* CuMgPI in Pmm2, neutral point defect Vac_{P}, 32-atom supercell: LDA density of states within about 0.4 eV of the Fermi level 0.246 states/eV per atom
* Hf2ZrTaSi2 in Fmm2: MS-B86bl density of states within about 0.4 eV of the Fermi level 0.431 states/eV per atom
* Nb3Si2 in P4/mbm, Fe substituting for Nb (4-fold site), 16.7% Fe: r2SCAN+rVV10 density of states within about 0.4 eV of the Fermi level 0.516 states/eV per atom, spin polarisation near the Fermi level -6.17 %, net spin moment of the cell 3.334 μB, largest spin moment on one atom 2.904 μB
* ScRuNiSi2 in I-4m2, neutral Si-on-Ni antisite, 25-atom cell: PBEsol density of states within about 0.4 eV of the Fermi level 0.511 states/eV per atom
* Al9Cu2Ir in P4/mmm, neutral point defect Vac_{Ir}, 48-atom supercell: HISS density of states within about 0.4 eV of the Fermi level 0.271 states/eV per atom
* Cu2Ag5 in R-3m: GAM density of states within about 0.4 eV of the Fermi level 0.279 states/eV per atom
* In5CoY in P4/mmm, neutral point defect In_{Y}, 28-atom supercell: HSE06 density of states within about 0.4 eV of the Fermi level 0.362 states/eV per atom
* TiHf2N2 in C2/m, point defect C_{N} (next to 5 Hf and 1 Ti), 1 in every 12 substituted: HSE06 density of states within about 0.4 eV of the Fermi level 0.303 states/eV per atom
* Sn6Ge5Si in P3m1, point defect Ga_{Ge} (site 2 of 5), 1 in every 15 substituted: optB86b-vdW density of states within about 0.4 eV of the Fermi level 0.142 states/eV per atom
* Mg2BiO4 in I41/amd, neutral O vacancy, 28-atom cell: HISS density of states within about 0.4 eV of the Fermi level 0.169 states/eV per atom
* TaZrLaN3 in P21/m, neutral point defect La_{Zr}, 24-atom supercell: PBEsol density of states within about 0.4 eV of the Fermi level 0.327 states/eV per atom
* In5Zn2Zr4 in P2/m, point defect Hg_{Zn}, 16.7% Hg substitution: PBEsol density of states within about 0.4 eV of the Fermi level 0.492 states/eV per atom